We ran HSE06 hybrid DFT on a near-interface Ge dangling bond backed by three O, GeO2 on Ge(111) (5.9 Å into the amorphous GeO2 from interface 2, total charge 0, reaction: Ge• + H2 → Ge-H + H) (remark: one path at one site in one model; not checked against measurements) and found that its energy barrier from the initial state to the transition state is 1.10 eV, its reverse barrier is 0.11 eV and its total-energy change from initial to final state is 0.99 eV.

When the WBr3⁻ + O dissociation channel of electron attachment to an isolated WOBr3 molecule is calculated with ωB97M-V//ωB97X-D3(BJ) (remark: not checked against measurements), the reaction threshold energy from thermochemistry at 0 K is 4.78 eV.

When the dissociation step *CH3CH → *CH3 + *CH on the (110) facet of RhAl terminated by both Al and Rh is calculated with rev-vdW-DF2 (remark: this method missed its lab check), the transition-state energy relative to the adsorbed reactant is 1.35 eV.

We ran r2SCAN meta-GGA on the 13 O atoms (those within 4 Å of the defect) at an O vacancy (charge +2; the missing O was bonded to 4 In; nearest metals In at 2.3 Å, In at 2.4 Å, In at 2.4 Å, In at 2.8 Å and In at 3.4 Å) in amorphous In-Ga-Zn-O (In:Ga:Zn = 10:1:1) (remark: not checked against measurements; a learned potential made the glass; without the cell's charged background, about 0.2 eV higher per unit of positive charge) and found that its average O 1s XPS binding-energy shift (initial-state approximation, referenced to the same atoms without the defect) is 0.18 eV.

When a silicon–nitrogen divacancy in beta-N4Si3 (charge +1, spin 1, on the N site with 3 Si at a mean 1.73 Å, about C1 symmetry, nucleus: Si with 4 N at 1.69 to 1.74 Å, 1.69 Å from the atom with the most spin) is calculated with HSE06 hybrid DFT (remark: the isotropic part lacks core polarization), the smallest-magnitude principal value of the ²⁹Si hyperfine tensor is 9.59 MHz, the ²⁹Si principal hyperfine coupling constant (intermediate in magnitude) is 13.3 MHz and the silicon-29 hyperfine interaction along the principal axis of strongest coupling is 14.2 MHz.

We ran r2SCAN-D4//ωB97X-D3(BJ) on the gas-phase ion-pair formation e⁻ + InMe2(OPh) → InMe(OPh)⁺ + CH3⁻ + e⁻ (remark: not checked against measurements) and found that its reaction threshold energy from thermochemistry at 0 K is 9.23 eV.

When wurtzite GaN with Ca on 8.33% of the cation sites and Sn on 8.33% of the cation sites (stress-free, one quasi-random Ga40Ca4Sn4N48 cell) is calculated with DFT-LDA (remark: not checked against measurements), the lattice parameter a is 3.226 Å and the cell length c is 5.220 Å.

When MoO2Cl2 adsorbed on a full inhibitor layer of acetylacetone (enol) (bound by Hacac → C5H7O2* + ½ H2; 2.5 per nm²), less one molecule per cell, on bare (0001) face of ruthenium (1.57 nm² slab cell, gas phase at 10 Pa) is calculated with transition-state theory on optB88-vdW//r2SCAN+rVV10 (remark: not checked against measurements; with estimated vibrations), the log10 of the equilibrium fractional coverage by the intact molecule at 400 °C, ignoring reactions is 0.0.

We ran ωB97M-V//ωB97X-D3(BJ) on gaseous WBr2 (name: tungsten dibromide) (remark: not checked against measurements) and found that its vertical IP is 8.17 eV, its adiabatic ionization potential is 7.94 eV and its electron affinity (vertical) is 1.97 eV.

We ran r2SCAN ΔSCF on a Ga atom (with a share of the trapped electrons; neighbours O at 1.86, 1.90, 2.01 and 2.18 Å; nearest metal In at 2.65 Å; 1.58 Å from the defect) at an O vacancy (charge 0; the missing O was bonded to 1 In and 3 Ga; nearest metals In at 1.5 Å, Ga at 1.6 Å, Ga at 2.7 Å, Ga at 2.7 Å and Ga at 3.1 Å) in amorphous indium gallium oxide with an atomic In:Ga ratio of 1:1 (remark: not checked against measurements; a learned potential made the glass; includes a lasting rearrangement of the glass) and found that its Ga 2p core-level shift (CLS) from the mean Ga binding energy in the pristine film is -0.32 eV.

When HfCl4 adsorbed on amorphous Ta2O5 with 4.7 OH per nm² (coverage 0.79 per nm², intact) is calculated with r2SCAN+rVV10 (remark: not checked against measurements; distant slab atoms move, so it may depend on the cell's size; one small patch, and a learned potential made the glass; the surface is metastable, as it has a lower form), the adsorbate binding energy Eb (more negative = stronger binding) is -2.21 eV.

When a Mo-on-Dy substitution in cubic Dy2O3 (at the 8a Wyckoff position with 6 O nearest neighbours, average distance 2.28 Å) is calculated with HSE06 hybrid DFT, the maximum stable charge state is 3 e and the lowest thermodynamically stable charge state is 0.00 e.

When amorphous gallium zinc oxide (Ga:Zn = 2:1 in atomic ratio) with interstitial hydrogen (S8 (168-atom structural model)) is calculated with r2SCAN meta-GGA (remark: a learned potential made the glass; not checked against measurements), the mean O-site energy relative to the most stable form identified, over all O sites, +1 charge state is 0.79 eV and the standard deviation of the energy distribution over all O sites, +1 charge state is 0.34 eV.

When the second transition state in the aqueous cleavage of the B-O bond of BF2-OSi(OH)3 (a cluster model of borosilicate glass) by HF with H3O⁺ (3 further explicit waters, etchant at 1 mol/L, its parts already together, associative path; at this point: H transfer) is calculated with B3LYP-D4/C-PCM, the d(B–O) for the bond to the leaving group is 1.495 Å and the modulus of the imaginary frequency ωi is 454 cm^-1.

When the etch step *Ga + *OH + HCl(g) + H2O(g) → *Ga-Cl + H2O(g) + H2O(g) (HCl turning OH into H2O, with H2O as the proton's relay) on OH- and H-covered (10-10) face of GaN (one OH on each topmost gallium, one H on each topmost nitrogen) (in-plane cell area of 0.99 nm²) is calculated with rev-vdW-DF2//r2SCAN+rVV10 (remark: not checked against measurements), the total binding energy of the two coadsorbed reactants relative to the free molecules and surface (negative if bound) is -1.01 eV, the energy of the separated products relative to the separated reactants is -0.54 eV, the adsorbed product complex energy with respect to the isolated reactants is -1.35 eV and the E_des (both gaseous products together) is 0.80 eV.

When a pair made of a Ge-on-Si substitution and a C-on-O substitution in low quartz (O2Si) (charge 0, spin 1, about C1 symmetry, nucleus: O with 1 Si at 1.60 Å and 1 Ge at 1.74 Å, 2.93 Å from the atom with the most spin) is calculated with HSE06 hybrid DFT, the principal component of A(¹⁷O) with the smallest absolute value is -3.42 MHz, the ¹⁷O principal hyperfine coupling constant (middle by magnitude) is -3.88 MHz, the largest-magnitude principal value of the ¹⁷O hyperfine tensor is -7.63 MHz and the core spin-polarisation contribution to A_iso(¹⁷O) is 0.85 MHz.

We ran r2SCAN meta-GGA on the Cl_O defect in a-In-Zn-O (In/Zn = 2/1) (on a fourfold-coordinated O site with In (2.11, 2.14, 2.16 Å) and Zn (2.39 Å) neighbors in the pristine host) (remark: a learned potential made the glass; not checked against measurements; one site in one model; in a larger cell the conduction band may take its electrons; includes a lasting rearrangement of the glass) and found that its charge-state transition level (+/-) under the CBM is -0.86 eV.

We ran LC-ωPBE-D3(BJ)/SMD//B3LYP-D4 on the aqueous cleavage of the Y-O bond of YCl2(H2O)-OY(OH)2(H2O) (a cluster model of Y2O3) by HF2⁻ (3 further explicit waters, etchant at 1 mol/L, a path on which the metal first binds the new group) (remark: this method missed its lab check; the change with temperature is unreliable; the metal has fewer neighbors than in many solids, so may react far more easily than its film; the metal may hold too few waters; ωB97M-V's barriers on metals are below measured ones; forms with a further bridge, which can be much lower, were left out) and found that its log10 of the pseudo-first-order Eyring rate constant per bond in s⁻¹ at 80 °C and 1 mol/L etchant is 5.7.

When a Zn atom (bonded to 4 O at 1.94 to 2.00 Å) in amorphous In-Ga-Zn oxide (In:Ga:Zn = 3:1:2) (defect-free, quenched sample 4) is calculated with r2SCAN meta-GGA (remark: such values missed their lab check; a learned potential made the glass), the zinc-67 quadrupolar coupling C_Q is 21.6 MHz and the EFG tensor asymmetry is 0.14.

When an O atom (bonded to 1 In, 1 Ga and 1 Zn; 3.27 Å from the defect) at an O vacancy holding one H (charge -1; as H on metal; the missing O was bonded to 2 In and 2 Zn; nearest metals Zn at 2.0 Å, Zn at 2.1 Å, In at 2.1 Å, In at 2.3 Å and In at 3.7 Å) in amorphous In-Ga-Zn-O (In:Ga:Zn = 5:1:6) is calculated with r2SCAN meta-GGA (remark: not checked against measurements; a learned potential made the glass; metals trap two of the electrons, and in HSE06 such forms are almost never as stable as charge +1; includes a lasting rearrangement of the glass; without the cell's charged background, about 0.2 eV higher per unit of positive charge; with the core hole its sign may differ), the initial-state contribution to the O 1s binding energy shift from the average over O atoms in the defect-free film is -0.46 eV and the ΔEB(O 1s, initial state) with respect to the same site in the defect-free cell is 0.10 eV.

We ran LAK on r2SCAN geometries on SiGe (space group F-43m) doped with 2.2×10²⁰ cm⁻³ Al occupying 0.926% of the Ge sublattice (ordered alloy supercell, periodic charge-neutral doping, pristine r2SCAN lattice constants, SOC not included) (remark: the same calculation in HSE06 missed its lab check) and found that its theoretical dopant-induced band-gap change ΔEg between host-derived band edges is -0.024 eV.

We ran transition-state theory on r2SCAN+rVV10 (no better than guessing on published processes) on the initial uptake of bis(ethylcyclopentadienyl)ruthenium after the inhibitor hexafluoroacetylacetone (enol) (100 Pa; a full layer wherever it stays) on bare Ru(0001) surface versus a methylated amorphous SiO2 surface used to model SiOCH, with 2.8 Si-CH3 and 1.4 OH per nm² (gas-phase precursor at a pressure of 10 Pa) (remark: this method missed its lab check on sticking probabilities; first steps on ideal surfaces, not a film's selectivity; one patch of a glass that a learned potential made; the limits are for a further step that takes 1 s or no time; the slab may have a lower form; this approach missed its lab check on selectivity; uptake on Ru(0001) is rough; uptake on SiOCH may be too high) and found that its lower limit of the common logarithm of the Ru(0001)-to-SiOCH uptake-rate ratio at 150 °C is 13.4 and its log10(uptake rate on Ru(0001) / uptake rate on SiOCH) at 150 °C, upper limit is 17.4.

When antipolar orthorhombic (Pbca) HfO2 with Sr on 6.25% of the cation sites and compensating vacancies on 3.12% of the O sites, with the dopants filling adjacent cation planes in turn, normal to the polar phase's b axis (σ = 0, Hf30Sr2O62 supercell) is calculated with r2SCAN meta-GGA (remark: not checked against measurements), the shortest edge length of the pseudo-cubic unit cell is 5.020 Å, the median of the three pseudocubic lattice parameters is 5.119 Å and the longest edge of the pseudocubic cell is 5.267 Å.

When adsorbed CH2C(N)NH on Ni/Si-terminated NiSi(111) is calculated with r2SCAN+rVV10//rev-vdW-DF2 (remark: the same calculation in rev-vdW-DF2 missed its lab check), the E_f [CH4(g)/NH3(g)/H2(g) reference] is 1.58 eV.

When O on N's site next to interstitial H in Si2N2O [Cmc21] (charge -1, spin 1/2, about C1 symmetry, nucleus: Si with 1 O at 1.76 Å, 3 N at 1.77 to 1.82 Å and 1 Si at 2.48 Å, with the most spin) is calculated with HSE06 hybrid DFT (remark: this charge is never the stable one; the isotropic part lacks core polarization), the smallest-magnitude principal value of the ²⁹Si hyperfine tensor is -431 MHz, the ²⁹Si principal hyperfine coupling constant (intermediate in magnitude) is -438 MHz and the silicon-29 hyperfine interaction along the principal axis of strongest coupling is -520 MHz.

When a lone Ru adatom on the Pd-alloyed Cu(111) surface, with Pd in 25% of top-layer sites is calculated with r2SCAN+rVV10 (remark: not checked against measurements; the added element's arrangement is assumed), the Ed (hopping, easiest direction) is 0.221 eV.

We ran RPBE//r2SCAN+rVV10 on the ligand transfer F* + SiCl4 → Cl* + SiFCl3, which hands Cl to the added Al atom (originally bonded to 5 F; already with 2 Cl in place of as many F) on α-AlF3(01-12) + 1 AlF3 (cell area 1.92 nm²) (remark: not checked against measurements; other bonds change too; the product has a lower form) and found that its net reaction energy including product desorption, relative to the separated reactants is 0.39 eV and its reaction energy of the product desorption step is -0.04 eV.

When the reaction MoO2Cl2 → MoO2Cl* + Cl* at a full inhibitor layer of pyridine (bound by pyridine → C5H4N* + ½ H2; 4.5 per nm²), less one molecule per cell, on clean TiN(100) (1.78 nm² slab cell, gas phase at 10 Pa) is calculated with transition-state theory on r2SCAN+rVV10 (remark: not checked against measurements; from a constrained structure, not a true saddle; with estimated vibrations), the decadic logarithm of the reverse reaction rate constant, k in s⁻¹, at 400 °C is 9.8.

We ran TASK on r2SCAN geometries on InGaZnO4 (R3m) with Hf on 4% of the Ga sites (4.9×10²⁰ cm⁻³) (crystal with Ga and Zn in separate layers, periodic array of neutral dopants, at the undoped r2SCAN lattice, no spin-orbit coupling) (remark: not checked against measurements) and found that its free-electron count per dopant is 1.

When gaseous StBu (name: tert-butanethiyl radical) is calculated with ωB97M-V//ωB97X-D3(BJ), the S 3p AO contribution to the ionized MO (vertical ionization) is 92 %, the C 2p AO contribution to the ionized MO (vertical ionization) is 4 % and the root-mean-square orbital radius r_rms of the electron removed by vertical ionization is 1.5 Å.

We ran r2SCAN meta-GGA on an α-In2Se3-type monolayer of In2S3 (at -2% biaxial strain, uniform polarization reversal at fixed lattice) (remark: not checked against measurements; rough) and found that its barrier out of a deeper well on the path is 60 meV per 5-atom cell.

When the Si vacancy on Si-terminated A15 Mo3Si(210) (without reconstruction, thermodynamically most stable termination) is calculated with DFT (PBEsol) (remark: not checked against measurements; this ideal face wouldn't be stable in equilibrium), the effective formation energy, measured from the perfectly stoichiometric bulk crystal at 300 °C is 1.87 eV.